DFT results

With HSE06, we obtain for a substitutional Ca impurity at the Si site (Ca_{Si}) in zircon-type ZrSiO4 (remark: this charge state isn't settled) a shortest Ca–O bond length, q = 0 of 2.07 Å, a Ca dopant offset from the lattice site at q = 0 of 0.70 Å, a shortest Ca–O bond length, q = -2 of 2.02 Å and a Ca dopant offset from the lattice site at q = -2 of 0.68 Å.